DFT results

Calculations on a two-atom system of uncharged Al and Cs in free space (lowest-energy state found, classical scattering from the repulsive branch, as a function of c.m. collision energy) with scalar-relativistic PBE0 (remark: not checked against measurements) yield an elastic momentum-transfer cross section Qm at 100 eV of 4.59 Å², an elastic momentum-transfer cross section Qm at 300 eV of 2.53 Å², an elastic momentum-transfer cross section Qm at 1000 eV of 1.25 Å² and an elastic momentum-transfer cross section Qm at 3000 eV of 0.584 Å².
Calculations on Hf0.5Zr0.5O2:Al (Pca2₁, 6.25% cation-site substitution, 1.56% of O sites vacant for charge balance) (coherently strained (111) film, -2% biaxial, disorder represented by one Hf15Zr15Al2O63 quasirandom cell, single ferroelectric domain, 1-axis long, 3-axis parallel to the fluorite-referenced polarization) with DFT-r2SCAN (remark: not checked against measurements; the polar phase is strongly distorted) yield a 33 component of the piezoelectric stress tensor e of -0.96 C m⁻², a 31 component of the piezoelectric stress tensor e of -0.32 C m⁻², a 32 component of the piezoelectric stress tensor e of -1.56 C m⁻², a 15 component of the piezoelectric stress tensor e of 0.01 C m⁻² and a 24 component of the piezoelectric stress tensor e of 2.53 C m⁻².
With DFT-PBEsol, we obtain for Ruddlesden-Popper Sr3Ti2O7 in which La occupies 1 of the Sr sites and Sc occupies 1 of the Ti sites in each 2-formula-unit cell (lowest arrangement found, stress-free, space group P1, the ideal Ruddlesden-Popper cell's axes a ≤ b) (remark: the same calculation in PBEsol on the r2SCAN+rVV10 structure missed its lab check) a high-frequency dielectric constant along a of 5.17, an ion-clamped dielectric constant along b of 5.17 and a cc component of the high-frequency dielectric tensor ε∞ of 4.95.
With r2SCAN + T-matrix and Boltzmann transport, we obtain for substitutional lithium on the tin site (Li_Sn) in rutile SnO2 (q = -3, defect density 1×10²⁰ cm⁻³, without phonon-carrier scattering) (remark: this method missed its lab check on dopants that give free carriers) an average inverse relaxation time for phonon-defect scattering at 1.5 THz (mass term only) of 0.61 ns⁻¹, an average inverse relaxation time for phonon-defect scattering at 2 THz (mass term only) of 1.9 ns⁻¹, an average inverse relaxation time for phonon-defect scattering at 3 THz (mass term only) of 9.5 ns⁻¹, an average inverse relaxation time for phonon-defect scattering at 4 THz (mass term only) of 30 ns⁻¹, an average inverse relaxation time for phonon-defect scattering at 6 THz (mass term only) of 64 ns⁻¹ and an average inverse relaxation time for phonon-defect scattering at 8 THz (mass term only) of 38 ns⁻¹.